Simulation summary

Mg replacing Al adjacent to Y replacing Al in sapphire (alumina) (ground-state structure at each charge state q) was studied in r2SCAN (remark: the supercell may bias an open shell's anisotropy; not checked against measurements), where its strain derivative of the formation energy in charge state 0 under tensile biaxial strain in the (001) plane equals -518 meV/%, its dE_f/dε for uniaxial stress ∥ [100] (ε > 0 in tension, q = 0, min. over orientations) equals -215 meV/% and its maximum ∂E$_{form}$/∂ε over orientations, uniaxial tension along [100] with lateral relaxation, charge state 0 equals -159 meV/%.